Simulation summary

According to MEAM (force field), Mn3Fe (Pm-3m) has an energy of mixing from Fe and Mn in the Fm-3m structure of -15.19 meV/atom.